Computed values

Crystal, Space group, Case, Theory, Remark, Result
HfZr₃O₈, P1, "Nb_{Zr} center, Wyckoff site 1a, x = 0.53, y = 1.0, z = 0.5", hybrid DFT (HSE06), -, charge-state transition level (+1/0) referenced to the VBM 3.68 eV; donor ionization energy (+1/0) 1.88 eV; acceptor ionization energy (0/-1) 4.23 eV; charge-state transition level (0/-1) under the CBM 1.32 eV
Ag₃P₁₁, Cm, Hᵢ center, r²SCAN with HSE06 band edges, -, charge-state transition level (+1/-1) referenced to the VBM 0.72 eV; charge-state transition level (+1/-1) under the CBM 0.72 eV
BaSrCu2Se2F2, P4mm, F vacancy, hybrid DFT (HSE06), -, charge-state transition level (+1/0) referenced to the VBM 1.67 eV; donor ionization energy (+1/0) 0.86 eV
SrCuSbOSe₂, P2₁/m, vanadium substitutional on copper, hybrid DFT (HSE06), further charges may be stable, charge-state transition level (+2/+1) referenced to the VBM 0.94 eV; charge-state transition level (+2/+1) under the CBM 0.93 eV; charge-state transition level (+1/-1) referenced to the VBM 1.35 eV; charge-state transition level (+1/-1) under the CBM 0.51 eV; charge-state transition level (-1/-2) referenced to the VBM 1.65 eV; charge-state transition level (-1/-2) under the CBM 0.21 eV
Bi3(TeO6)(BO3), P63, Pb on Bi's site, DD-RSH-CAM, -, charge-state transition level (+1/-1) referenced to the VBM 1.63 eV; charge-state transition level (+1/-1) under the CBM 3.21 eV
B20 RuGe, P2₁3, Al_{Ge} center, hybrid DFT (HSE06), -, acceptor ionization energy (0/-1) 0.00 eV; charge-state transition level (0/-1) under the CBM 0.61 eV
zincblende ZnSe, -, Hᵢ–V_{Zn} complex, DFT (r2SCAN), the host may rearrange around v_Zn–H_i(+1), charge-state transition level (+1/-1) referenced to the VBM -0.14 eV
Sr₄BiI₅, C2/m, "Fe_{Sr} center, crystallographic site 4i, (x, y, z) = (0.5, 0, 0.76)", DD-RSH-CAM, -, acceptor ionization energy (0/-1) 2.47 eV; charge-state transition level (0/-1) under the CBM 0.24 eV
PtOF₂, Pca2₁, V_{O} center, DD-RSH-CAM, further charges may be stable, charge-state transition level (+1/0) referenced to the VBM 0.48 eV; donor ionization energy (+1/0) 3.14 eV; acceptor ionization energy (0/-1) 1.86 eV; charge-state transition level (0/-1) under the CBM 1.76 eV; charge-state transition level (-1/-2) referenced to the VBM 3.39 eV; charge-state transition level (-1/-2) under the CBM 0.22 eV
Y2MgSe4, Fd-3m, Y on Mg's site, r²SCAN+rVV10 with HSE06 band edges, -, charge-state transition level (+1/0) referenced to the VBM 2.13 eV; donor ionization energy (+1/0) 0.04 eV
CdZn₄Se₅, R3m, Hᵢ center, DD-RSH-CAM, -, charge-state transition level (+1/-1) referenced to the VBM 1.79 eV; charge-state transition level (+1/-1) under the CBM 0.67 eV
Mg₃TeO₆, R3, "N_{O} center, 9b (0.04, 0.7, 0.77)", hybrid DFT (HSE06), -, charge-state transition level (+1/0) referenced to the VBM 1.27 eV; donor ionization energy (+1/0) 3.77 eV; acceptor ionization energy (0/-1) 2.97 eV; charge-state transition level (0/-1) under the CBM 2.07 eV
α-quartz SiO₂, -, Naᵢ–S_{O} complex, hybrid DFT (HSE06), S_O–Na_i(+3) may not be converged; the host may rearrange around S_O–Na_i(+3), charge-state transition level (+3/0) referenced to the VBM 2.25 eV; charge-state transition level (+3/0) under the CBM 5.53 eV
ScAlO₃ perovskite, -, Al_{Sc} center, DD-RSH-CAM, -, charge-state transition level (+2/0) referenced to the VBM 1.48 eV; charge-state transition level (+2/0) under the CBM 6.75 eV
Ag₂CdGeTeSe₃, Cm, "F_{Se} center, Wyckoff site 2a, x = 0.85, y = 0, z = 0.71", hybrid DFT (HSE06), -, charge-state transition level (+1/0) referenced to the VBM 0.69 eV; donor ionization energy (+1/0) 0.01 eV
2H-AlN, -, V_{N}–Zn_{Al} complex, hybrid DFT (HSE06), -, charge-state transition level (+2/+1) referenced to the VBM 1.39 eV; charge-state transition level (+2/+1) under the CBM 4.21 eV; charge-state transition level (+1/0) referenced to the VBM 1.46 eV; donor ionization energy (+1/0) 4.14 eV; acceptor ionization energy (0/-1) 4.88 eV; charge-state transition level (0/-1) under the CBM 0.72 eV